First-principles data

At the HSE level, TaW4Nb (Cmm2) shows a calculated band gap of 0.00 eV.

According to HSE, ZnSiN2 (I-42d) (+2% biaxial strain in the (110) plane, other dimensions held) has a calculated band gap of 4.39 eV.

At the MS-B86bl level, cubic LiNbRhGa (F-43m, no. 216) shows a calculated band gap of 0.55 eV.

At the r²SCAN level, rhombohedral BeCdZn2Te4 (R3m, no. 160) shows a calculated band gap of 1.60 eV.

According to HSE, tetragonal LuMo5 (P4/mmm, no. 123) has a calculated band gap of 0.00 eV.

According to r²SCANh, orthorhombic BaMgSi (Pnma, no. 62) has a calculated band gap of 0.55 eV.

According to r²SCAN-L, orthorhombic MoRhAg (Imm2, no. 44) has a calculated band gap of 0.00 eV.

According to DD-r²SCANH, tetragonal AgCuCdSiSe4 (I-4, no. 82) (+2.4% uniaxial strain along [110]) has a calculated band gap of 1.34 eV.

At the DFT-LDA level, CaAg2Ge2 (Fmmm) shows a calculated band gap of 0.00 eV.

At the r²SCAN0 level, orthorhombic germanium disulfide (Ibam, no. 72) (on the lattice of SiS2) shows a calculated band gap of 3.78 eV. As measured, unstrained GeS2 (amorphous) has an optical gap of 3.07 eV (298 K, Tauc gap).

According to rVV10, hexagonal boron nitride (+4.5% shear strain between [0001] and [1-100]) has a calculated band gap of 4.12 eV. In experiments on unstrained BN (hexagonal, P63/mmc), the band gap is 6.4 eV (approximate).

According to r²SCAN+D3(BJ), monoclinic YLu2F3Br6 (C2/m, no. 12) (-1% uniaxial strain along [001]) has a calculated band gap of 4.13 eV.

At the AM05 level, GaAl3P2Sb2 (R3m) shows a calculated band gap of 0.00 eV.

According to HSE, monoclinic SrTa2S4O2 (C2, no. 5) has a calculated band gap of 2.78 eV.

According to GGA-PBEsol, hexagonal Fe3Sn (-1.2% biaxial strain in the (0001) plane) has a calculated band gap of 0.00 eV.

According to mBEEF, orthorhombic Al3BP3As (Pmm2, no. 25) (+1.5% biaxial strain in the (001) plane, other dimensions held) has a calculated band gap of 1.37 eV.